Computed values

Compound; Case; Method; Remark; d_Hf-N [Å]; Hf-C bond length (min) [Å]; Longest Hf-C bond distance [Å]; Hf–O(surf) bond length [Å]; Perpendicular height above the outermost heavy atom of the adsorbate-free substrate [Å]
SiO2(101) (α-cristobalite, single SiOH: 4.9 nm⁻²); "Hf atom (in C12H16HfN; bonded to N and 10 C, and to O of the surface) of the adsorbed product of the step O-Hf(MeCp)2(OMe)* + NH3 → O-Hf(MeCp)2(NH2)* + MeOH (earlier: Hf(MeCp)2Me(OMe) binds at O-H and loses Me as CH4), coverage 0.61 per nm²"; r²SCAN+rVV10; the product may have lower forms; 2.11; 2.48; 2.59; 2.00; 2.0